α-quartz GeO2 (P3121), N on O's site next to P on Ge's site, charge 0, C1 symmetry, local vibrational mode: the highest of 7, shared by the defect's P and N by HSE06 at r²SCAN's lattice (remark: its lab check passed, but had no case like this) => harmonic wavenumber 1285 cm-1